Simulation summary

1. 4H-silicon carbide, nitrogen atom occupying a carbon lattice site paired with a titanium atom occupying a silicon lattice site, 4H polytype, charge 0, spin 1/2, on the hexagonal site of C and the quasi-cubic site of Si, about Cs symmetry, nucleus: Si with 4 C at 1.85 to 1.91 Å, 3.22 Å from the atom with the most spin: HSE06 (remark: the isotropic part lacks core polarization) weakest principal silicon-29 hyperfine coupling -37.7 MHz, median-magnitude eigenvalue of A(²⁹Si) -37.8 MHz, largest-magnitude principal component of A(²⁹Si) -42.9 MHz